DFT results

According to PET-MAD-S 1.6 (machine-learned potential), TaTiSr₂O₆ (space group P4/mmm, #123) ((001) in-plane biaxial strain of +1.5%, no out-of-plane cell relaxation) has a strain-induced change in total energy of 7.654 meV/atom and a mean biaxial stress (tension positive) of 6.258 GPa. At the PBEsol level, MoHf₃C₄ (space group R-3m, #166) ((0001) in-plane biaxial strain of +2.25%, no out-of-plane cell relaxation) (remark: doubtful) shows a strain-induced change in total energy of 23.28 meV/atom. According to r²SCAN, an isolated sheet of tantalum diselenide (uniaxially strained by +1.5% along a shortest lattice vector, transverse dimensions unchanged) has a density of states within about 0.2 eV of the Fermi energy of 0.777 states/eV per atom, a strain-induced change in total energy of 2.547 meV/atom and a uniaxial membrane stress (negative in compression) of 1.529 N/m. According to HSE06@PBE, SnGe₂SiO₈ (space group Cmm2, #35) (-1% isotropic strain within the (001) plane) has a calculated minimum direct energy gap of 3.323 eV. At the PBE level, V₃IrO₆ (space group R3m, #160) (-1.5% isotropic strain within the (0001) plane) shows a density of states within about 0.2 eV of the Fermi energy of 0.602 states/eV per atom, a strain-induced change in total energy of 4.747 meV/atom and a mean biaxial stress (tension positive) of -2.372 GPa. According to LDA, AlGa₅N₆ (space group P3m1, #156) (remark: doubtful: it includes the strain energy of another functional's geometry) has an E_form of -0.87 eV/atom. At the PBE+D3(BJ) level, Mo₂SSe₂Te (space group Cm, #8) (1 GPa) shows a first-shell Mo bond distance (max.) of 2.700 Å and a volume strain εV of -1.863 %. At the WC level, Al₂PtLi (space group Fm-3m, #225) shows a density of states within about 0.2 eV of the Fermi energy of 0.240 states/eV per atom and an avg. Fermi velocity vF of 10.04 10⁵ m/s.